First-principles data

0.25 ML O(hcp)/Ru(0001)-(2×2), Br atom (bonded to Ti) of intact adsorbed TiBr4, 0.99 nm⁻² coverage
functional: r2SCAN ΔSCF on r2SCAN+rVV10 geometries
remark: not checked against measurements; partly dissociated, with a bond stretched by over 18%; at best metastable, as a reacted form is lower; a bond of the surface opens
core-level Br 3d5/2 binding-energy shift (relative to Br bonded to Ti in gaseous TiBr4, after adding the adsorbate-free surface's work function): -2.56 eV
initial-state part of the Br 3d5/2 shift (relative to Br bonded to Ti in gaseous TiBr4, after adding the adsorbate-free surface's work function): -0.61 eV
final-state (screening) part of the Br 3d5/2 shift (relative to Br bonded to Ti in gaseous TiBr4, after adding the adsorbate-free surface's work function): -1.95 eV

zinc-blende SiGe (F-43m), Ni on Si's site, an ordered alloy, charge -2, spin 1, about C3v symmetry, nucleus: Ge with 1 Ni at 2.33 Å and 3 Si at 2.37 Å, 2.33 Å from the atom with the most spin
functional: PBEsol on HSE06 geometries
remark: not a gapped ground state in this method; rough, as it's sensitive to the k-mesh; the isotropic part lacks core polarization
isotropic ⁷³Ge hyperfine coupling a: -8.70 MHz
axial ⁷³Ge hyperfine coupling b (A∥ = a + 2b): -1.84 MHz

Si(110), with one H on each top Si atom, etch step Cl2(g) → Cl (on the site's neighbour Si) + Cl (on the site's own Si), with the surface's Si-Si parted (the first reaction of Cl2 near the Si-Si back bond of (*Si)(*SiH)2SiH), 1.25 nm² cell
functional: HSE06-D3(BJ)//r2SCAN+rVV10 with a CCSD(T) cluster correction
remark: not checked against measurements
adsorption energy before reaction (negative if bound): -0.15 eV
reaction energy (from the separated reactants to the product): -2.60 eV

the aqueous cleavage of the In-P bond of In(OH)2(H2O)-PH2 (a cluster model of InP) by acetic acid, 3 further explicit waters, etchant at 1 mol/L, a path on which the metal first binds the new group
functional: r2SCAN-D4/SMD//B3LYP-D4
remark: this method missed its lab check; the metal has fewer neighbors than in many solids, so may react far more easily than its film; the metal may hold too few waters; ωB97M-V's barriers on metals are below measured ones
log10 of the Eyring rate per bond in s⁻¹ (25 °C, 1 mol/L of etchant): -1.3

Tl-substituted 4H-SiC (P63mc, 6.25% of Si atoms replaced, dopant density 3.0×10²¹ cm⁻³), periodically repeated neutral dopants, h site coordinated by 4 C, r2SCAN lattice constants of the pristine host, site symmetry 3m, no SOC
functional: HSE06 on r2SCAN geometries
remark: not checked against measurements; another form is close in energy, and other methods may prefer it; the valence band edge is ill-defined
theoretical mean energy of the majority-spin impurity band in the gap (above the valence band edge): 0.21 eV
theoretical bottom of the majority-spin impurity band in the gap (above the valence band edge): -0.47 eV
theoretical top of the majority-spin impurity band in the gap (above the valence band edge): 0.55 eV
filling of the majority-spin impurity band in the gap: 94 %
share on Tl of the majority-spin impurity band in the gap: 19 %
share on Tl's neighbors of the majority-spin impurity band in the gap: 50 %

amorphous In-Zn oxide (In:Zn = 1:3), O atom (neighbours Zn at 1.84 Å (which has 3 O), Zn at 1.94 Å (4 O), Zn at 1.96 Å (4 O), Zn at 2.24 Å (4 O); 3.4 Å from the defect) at an O vacancy holding one H (charge +1; as H on metal; the missing O was bonded to 4 Zn; nearest metals Zn at 1.9 Å, Zn at 2.0 Å, Zn at 2.1 Å, Zn at 2.7 Å and Zn at 3.4 Å)
functional: DFT-r2SCAN
remark: not checked against measurements; a learned potential made the glass; without the cell's charged background, about 0.2 eV higher per unit of positive charge; with the core hole its sign may differ
initial-state O 1s binding-energy shift (relative to its element's mean in the defect-free film): 0.29 eV
initial-state O 1s binding-energy shift (relative to the same atom without the defect): 0.48 eV

short-circuited Ru(0001)/Hf0.5Zr0.5O2(111)/Ru(0001) capacitor with a polar Pca2_1 film, 6 cation planes thick, ordered alloy, hcp Ru strained to fit the film, abrupt single-domain model, polarization counted from cubic fluorite, polarized from bottom to top, with one added O atom just above cation plane 4 from the bottom (by its place in the cubic fluorite), one per 45 Å², neutral cell
functional: RPBE on r2SCAN+rVV10 geometries
remark: not checked against measurements; the added atom left the layer that it was put in
formation energy of the added O (relative to O2 at 0 K, uncorrected): -2.68 eV

α-cristobalite SiO2(101) surface with 4.9 single silanol groups per nm², band of the Ta-O stretch of OH bonded to Hf and Ta (one mode per cell) at the reacting site after the step Ta-O-H* + HfCl4 → Ta-O-HfCl3* + HCl (earlier: TaCl5 binds at O-H and loses Cl as HCl, then H2O replaces the grafted group's Cl with OH, releasing HCl (four times)), lateral cell size 1.6 nm²
functional: r2SCAN+rVV10
remark: the product may have lower forms
mean length of the stretching bonds: 2.086 Å
Cartesian force constant between the bond's two atoms (along the bond): 8.0 eV/Å²
share of the named motion in the band: 60 %

4H-SiC (P63mc), C on Si's site next to N on C's site, in its lowest form at each charge
functional: DFT-HSE06
remark: not checked against measurements
lowest principal value of the elastic dipole (positive if it expands the crystal) (charge -1, Fermi level at the valence band top): -18.9 eV
middle principal value of the elastic dipole (positive if it expands the crystal) (charge -1, Fermi level at the valence band top): -16.5 eV
highest principal value of the elastic dipole (positive if it expands the crystal) (charge -1, Fermi level at the valence band top): 4.7 eV

orthorhombic antimony sulfide, Ge substituting for Sb, Wyckoff position 4c, coordinated by 5 S at an average distance of 2.70 Å
functional: r2SCAN+rVV10 with HSE06 band edges
remark: this method missed its lab check
highest stable charge: 1 e
lowest stable charge: -1 e

β-gallium(III) oxide (C2/m), Co substituting for Ga, on Ga bonded to 6 O at 2.00 Å on average, magnetization 0 μB per cell at charge 0 and 1 μB per cell at charge -1, not the lowest-energy form at charge -1
functional: HISS
remark: the spin is unsure; a lower electronic state was found; this method missed its lab check
transition level above valence band (0/-1): 3.56 eV
transition level below conduction band (0/-1): 1.83 eV

monoclinic hafnia (P2_1/c), pair made of C substituting for O and Si substituting for Hf, O site, CN = 3 (Hf), d_avg = 2.08 Å, M = 1 μB (q = +3), 0 μB (q = +2)
functional: DFT-r2SCAN
remark: it has rearranged away from the named sites
mass-weighted displacement ΔQ between the charge states (+3/+2): 2.64 amu^½ Å
largest displacement of an atom between the charge states (+3/+2): 0.26 Å